At the r²SCAN level, Y2MgIrO6 [P21/c, #14] shows an rms displacement of Y along the a axis at 298 K of 0.073 Å, a b-axis RMS displacement of Y at 298 K of 0.062 Å, a root-mean-square displacement of yttrium along the c axis at 298 K of 0.077 Å, an rms displacement of Mg along the a axis at 298 K of 0.072 Å, a b-axis RMS displacement of Mg at 298 K of 0.068 Å and a root-mean-square displacement of magnesium along the c axis at 298 K of 0.071 Å.

According to r²SCAN, PdAu2Zn2 [R-3m, #166] has a ρ_a(300 K) of 7.6 μΩ cm and a resistivity ρ_c at T = 300 K of 15 μΩ cm.

According to r²SCAN, TlPTeO5 [P-1, #2] (remark: without LO-TO splitting) has a highest optical phonon frequency at Γ of 1119 cm^-1.

At the r²SCAN level, Ga4As3P [P-43m, #215] shows a Fröhlich effective mass for holes of 0.39 m0 and an electron effective mass in the Fröhlich model of 0.072 m0.

According to r²SCAN, the Cr 2p core level of orthorhombic dichromium boride (reference: chromium, in space group 229) has an electron binding energy with the Fermi level taken as zero of 573.90 eV, a binding energy shift ΔE_B of -0.36 eV, an initial-state component of the XPS chemical shift of -0.25 eV and a screening contribution to the core-level shift of -0.10 eV.

At the r²SCAN level, Ruddlesden-Popper Sr2HfO4 shows a calculated smallest direct gap of 4.37 eV and a calculated E_g^SOC of 4.27 eV.

At the r²SCAN level, YMgInS4 [Imma, #74] shows an rms displacement of In along the a axis at 298 K of 0.095 Å, a b-axis RMS displacement of In at 298 K of 0.099 Å, a root-mean-square displacement of indium along the c axis at 298 K of 0.098 Å, an rms displacement of S along the a axis at 298 K of 0.097 Å, a b-axis RMS displacement of S at 298 K of 0.103 Å and a root-mean-square displacement of sulfur along the c axis at 298 K of 0.101 Å.

At the r²SCAN level, Hf3Ge2 [P4/mbm] shows an rms atomic displacement of hafnium per Cartesian direction at 298 K of 0.063 Å and an rms atomic displacement of germanium per Cartesian direction at 298 K of 0.063 Å.